Simulation summary

According to r2SCAN, SrAg₂SiS₄(010) surface (I222) has a γ_surf of 0.32 J/m^2.
According to r2SCAN, Ni₂InO₄ (Fd3̄m) has a theoretical energy band gap of 0.00 eV.
At the r2SCAN0 level, YHfF₇ (P2₁) shows a ΔHf of -4.37 eV/atom.
According to HSE06, cadmium silicon phosphide (CdSiP₂) (I4̄2d) has a theoretical smallest direct gap of 1.98 eV and a theoretical Eg (with SOC) of 1.97 eV. In the lab, it shows a smallest direct gap of 2.71 eV (chalcopyrite, 90 K, thermoreflectance) and a band gap of 2.2 eV.
According to r2SCAN+rVV10, the (001) surface of AgHg2GaS4 (I-42m) has a γ_surf of 0.31 J/m^2.
At the r2SCAN level, Sr₃Al₃NbSi₂O₁₄ (P321) shows a Debye velocity vD of 4.14 km s⁻¹, a max. P-wave velocity VP over all directions of 7.15 km s⁻¹, a slowest speed of sound in any crystal direction of 3.45 km s⁻¹, a longitudinal acoustic impedance of the polycrystalline aggregate of 27.1 MRayl and a minimum lattice thermal conductivity at 300 K (Cahill model) of 1.19 W m-1 K-1.
At the r2SCAN level, ilmenite cadmium titanate(0001) surface shows an E_vac − E_VBM of 5.81 eV.
According to r2SCAN, with a whole hole, Th2SBr2 (R-3m) has a full-core-hole (FCH) S 1s photoabsorption cross section at the lowest-energy peak of 0.190 Mb, a full-core-hole first-peak position in S 1s XAS of 2475.89 eV, a first inflection point of the S K-edge with a full core hole of 2471.6 eV and a S K-edge XAS energy at maximum intensity, E_max (FCH) of 2475.9 eV.
At the phonons at Γ and the response to a field (r2SCAN) level, Sc₂UO₆ (P4₂/mnm) shows a static dielectric constant used in AMSET of 18.6 and a polar phonon effective energy ħω_eff of 81 meV.
According to anisotropic Eliashberg theory in r2SCAN, rhodium monoarsenide (RhAs) (Pnma) has a Tc (anisotropic Eliashberg, r2SCAN, any SOC correction included) of 0.6 K.
According to r2SCAN+rVV10, Nb₅Co (Cmmm) has a volume of 16.7 Å3/atom.
According to HSE06, Sr₅Mo₂N₇ (P1̄) has a net spin moment of 0.00 μ_B/atom.